Within HSE06@PBE, InAl₂BN₄ [Amm2, no. 38] is found to have a calculated VBM–CBM gap of 1.27 eV.
ZrNbS3Te [P3m1] was studied in PBE+D3(BJ), where its calculated VBM–CBM gap equals 0.00 eV.
Within PBE, hexagonal ZnSe ((0001) in-plane biaxial strain of -0.75%) is found to have a calculated VBM–CBM gap of 1.28 eV. Experimentally, unstrained ZnSe (wurtzite, P63mc) has a band gap of 2.8 eV.
HfZr₃Nb₂N₆ [P3m1, no. 156] was studied in PBEsol, where its calculated VBM–CBM gap equals 0.00 eV.
Within HSE06, anatase (TiO₂) is found to have a calculated VBM–CBM gap of 3.66 eV. In the lab, TiO2 (I41/amd) shows a band gap of 3.23 eV (anatase).
Within PBEsol, Cs₃Bi [Fm3̄m, no. 225] (at p = 2 GPa) is found to have a calculated VBM–CBM gap of 0.71 eV. In the lab, Cs3Bi (phase not stated) at ambient pressure shows a band gap of 0.55 eV.
W2MoReS8 [P3m1] (-2.4% biaxial strain in the (0001) plane, other dimensions held) was studied in PBE+D3(BJ), where its calculated VBM–CBM gap equals 0.00 eV.
Na₂TeO₃ [Pma2, no. 28] ([100] axis strained uniaxially by +0.75%) was studied in r²SCAN, where its calculated VBM–CBM gap equals 2.85 eV.